Calculated properties

When Fr2Na3Br2Cl3 (Cm) is calculated with r2SCAN+D3(BJ)-ATM (remark: doubtful: it includes the strain energy of another functional's geometry), the energy of mixing ΔE_mix (reference states: Fr2Na3Br5 and Fr2Na3Cl5, both in space group C2/m) is 2.396 meV per atom.